Computed values

## Cd6K12Te11 in P1, No. 1
DFT-r2SCAN results
K0: 16 GPa